amorphous As2Se3 with one added Rh atom, q = +1, cell-to-cell mean | r2SCAN+rVV10 on r2SCAN geometries (remark: the same calculation in r2SCAN missed its lab check; a learned potential made the glass; the guest binds to a flaw of the glass in some cells; a lower path may be missing) | barrier to migrate 10 Å from its lowest site: 1.70 eV
an extra Ir atom in amorphous Al2SiO5, charge 0, mean over cells | r2SCAN meta-GGA (remark: not checked against measurements; a learned potential made the glass) | barrier to migrate 10 Å from its lowest site: 2.27 eV
amorphous Al2O3 with one added Au atom, q = +1, cell-to-cell mean | DD-PBE0 on r2SCAN geometries (remark: not checked against measurements; a learned potential made the glass; a lower path may be missing) | barrier to migrate 10 Å from its lowest site: 3.15 eV
amorphous HfAl2O5 with one added Al atom, q = +3, cell-to-cell mean | PBEsol on r2SCAN geometries (remark: not checked against measurements; a learned potential made the glass; a saddle is unconfirmed; may be too low, as a lower state was found; a lower path may be missing; the glass settles at the lowest site, which raises the barrier) | barrier to migrate 10 Å from its lowest site: 3.78 eV
an extra Ni atom in amorphous MgSiO3, charge +1, mean over cells | PBEsol on r2SCAN geometries (remark: not checked against measurements; a learned potential made the glass) | barrier to migrate 10 Å from its lowest site: 1.85 eV
an extra Mo atom in amorphous Ge2As3Se5, charge +1, mean over cells | r2SCAN+rVV10 on r2SCAN geometries (remark: not checked against measurements; a learned potential made the glass; the guest binds to a flaw of the glass in some cells) | barrier to migrate 10 Å from its lowest site: 2.00 eV
excess Pt atom dissolved in fluorosilicate glass (SiOF) at 7% F, q = 0, cell-to-cell mean | r2SCAN+rVV10 on r2SCAN geometries (remark: not checked against measurements; the glass is a bond-switching model) | barrier to migrate 10 Å from its lowest site: 1.36 eV
amorphous Al3O3N with one added Rh atom, q = +1, cell-to-cell mean | HSE06 on r2SCAN geometries (remark: not checked against measurements; a learned potential made the glass) | barrier to migrate 10 Å from its lowest site: 2.63 eV
extra Ir atom in organosilicate glass (SiCOH) with one methyl group to each Si, q = +1, cell-to-cell mean | r2SCAN meta-GGA (remark: not checked against measurements; the glass is a bond-switching model; a saddle is unconfirmed; a lower path may be missing) | barrier to migrate 10 Å from its lowest site: 2.64 eV
amorphous Zn2SiO4 with one added Ni atom, q = 0, cell-to-cell mean | PBEsol on r2SCAN geometries (remark: not checked against measurements; a learned potential made the glass; charge or spin leaves the guest in some cells) | barrier to migrate 10 Å from its lowest site: 1.80 eV
amorphous Ta2O5 with one added Ir atom, q = 0, cell-to-cell mean | r2SCAN meta-GGA (remark: not checked against measurements; a learned potential made the glass) | barrier to migrate 10 Å from its lowest site: 1.50 eV
an extra Ga atom in amorphous Ta2O5, charge +3, mean over cells | r2SCAN+rVV10 on r2SCAN geometries (remark: not checked against measurements; a learned potential made the glass) | barrier to migrate 10 Å from its lowest site: 2.19 eV